Computed values

With DFT-LDA, we obtain for Co3MoRh3Ti [P-4m2, tetragonal] a density of electronic states g(E) within roughly 0.2 eV on either side of the Fermi level of 0.835 states/eV per atom.
With r²SCAN, we obtain for AlNi4Ti [F-43m, cubic] (under biaxial strain of -2.4% in the (001) plane, other dimensions fixed) a calculated energy gap of 0.00 eV.
Calculations on CoMo [R-3m, rhombohedral] with GGA-PBE (remark: not the ground state) yield a density of electronic states g(E) within roughly 0.2 eV on either side of the Fermi level of 1.178 states/eV per atom, a mean magnitude of the group velocity on the Fermi surface of 4.356 10⁵ m/s, a spin polarization around the Fermi energy of -8.90 % and a maximum spin magnetic moment on a single atom of 0.675 μB.
Calculations on Ge2Pd3PtSi2 [Pm, monoclinic] (+6.75% [010]/[001] shear strain) with GGA-PBEsol yield a calculated energy gap of 0.00 eV.
Calculations on K2NiF4-type O4RuSr2 (+1.6% biaxial strain parallel to (001)) with MACE-MPA-0 (machine-learned potential) yield a strain energy of 3.525 meV per atom and a mean biaxial stress (tension positive) of 2.371 GPa.
With MACE-MPA-0 (machine-learned potential), we obtain for Pb2SnTiO6 [Fm-3m] a V/N of 13.3 Å3/atom.
Calculations on InGaSb2 [Cm] (Cm order with 56% unlike pairs) with PET-OMat-S (machine-learned potential) yield an energy per atom referenced to the Cm-ordered phase with 39% unlike pairs of -1.791 meV per atom.
With PBEsol+D3(BJ), we obtain for HgCdSeTe [Pmm2] (-4.5% biaxial strain in the (010) plane) a V/N of 29.2 Å3/atom.